Compound, System, Method, Remark, Gibbs energy of the reactant complex relative to the separated reactants (25 °C) [kJ/mol], "Gibbs energy of the transition state relative to the separated reactants (Zr-O breaks, 25 °C) [kJ/mol]", Gibbs energy of the product complex relative to the separated reactants (25 °C) [kJ/mol]
acid-promoted Zr-O bond hydrolysis of ZrF3-OSi(OH)3 by H3O⁺ in aqueous solution (cluster model of Zr silicate), "3 further explicit waters, etchant at 1 mol/L, hydrolysis", ωB97M-V/C-PCM//B3LYP-D4, "this method missed its lab check; includes the metal's uptake of water; the metal may hold too few waters; forms with a further bridge, which can be much lower, were left out", -66.0, -70.3, -75.7